First-principles data

Within a learned potential, harmonic, on a structure that the potential relaxed and DFT didn't, Y2W2C3 (space group C2/m, No. 12) (element: C) is found to have a lowest Γ-point optical phonon frequency from a machine-learned potential (negative if imaginary) of 133 1/cm, a highest zone-centre mode wavenumber from an ML force field neglecting LO/TO splitting of 736 1/cm, a minimum phonon frequency over cell-doubling q-points with a machine-learned interatomic potential (negative values denote imaginary frequencies) of 74 1/cm, a most negative phonon frequency (MLIP, 0 if no imaginary modes) of 0 1/cm, a maximum phonon frequency (machine-learning potential) of 737 1/cm and a MLIP-predicted mean phonon wavenumber of 342 1/cm.
Zr3N4 (zirconium(IV) nitride) (space group Pnma, No. 62) was studied in hybrid DFT (HSE06), where its E_f equals -1.7 eV atom⁻¹.
Within DFT (r2SCAN), VW2Mo2 (space group C2/m) is found to have a magnetic moment per atom of 0.0 Bohr magnetons per atom.
LaRuSi3 (space group I4mm, No. 107) was studied in DFT-PBEsol, where its average volume per atom equals 18 Å³ per atom.
Er4GeTe3 (space group Cmmm, No. 65) was studied in DFT (r2SCAN), where its average volume per atom equals 28 Å³ per atom.
Ag2HgGeTeS3 (001) (space group Cm, No. 8) was studied in r2SCAN+rVV10 (remark: may be polar), where its surface energy γ equals 0.9 J/m².
Within Boltzmann equation in PET-MAD, on a structure that the potential relaxed and DFT didn't, Zn2VN3 (space group Cmc21, No. 36) (temperature: 300, grain: 20) is found to have an isotropic average of the lattice thermal conductivity κl at 300 K from MLP-based BTE calculations of 31.69 W/(m K), a lattice contribution to the thermal conductivity at 300 K, maximum over all directions (Boltzmann transport, machine-learnt potential) of 32.22 W/(m K), a MLIP-BTE phonon thermal conductivity at 300 K, minimised over all directions of 31.35 W/(m K), a κph anisotropy ratio (max/min, 300 K, MLFF + BTE) of 1.03, an isotopically pure mean κL at 300 K (MLIP, BTE) of 33.10 W/(m K) and a MLIP-BTE average phonon linewidth normalized by frequency at 300 K of 1.08 %.
Within DFT (r2SCAN), Co3Ni (space group Pm-3m, No. 221) is found to have an intermediate-to-maximum principal plasma frequency ratio of 1, a solar absorptance of a flat surface of 29 %, a T_vis (daylight, 10 nm thick film) of 24 %, a localized surface plasmon resonance quality factor −ε1/ε2 at 633 nm of 0.56, a reflectance (633 nm) of 64 % and an absolute reflectance anisotropy between polarizations at 633 nm of 0 points.